First-principles data

PET-MAD-S 1.6 (machine-learned potential) predicts that Na4GeCS6 (Cm, monoclinic) has a cell volume per atom of 22.9 A^3/atom.